DFT results

1. initially bare Si(111), with adatoms and rest atoms (2×2), after adsorbing 5.2 Br per nm², removal of one surface atom as SiBr4(g), 1.53 nm² cell: rev-vdW-DF2//r²SCAN+rVV10 (remark: not checked against measurements; a rebuilt layer, which a real surface needn't reach; an upper bound) energy cost of removal at the easiest site found, with any ligands abstracted from the surface 5.42 eV